Computed values

At the SCAN level, HfWO5 (C2, monoclinic) (ε_biax = +1.2% in the (100) plane) (remark: doubtful) shows a m_h* (harmonic average over directions) of 3.226 m0.